compound  space group  theory  bulk modulus B [GPa]
Mn3Ir4  R3  r2SCAN meta-GGA  216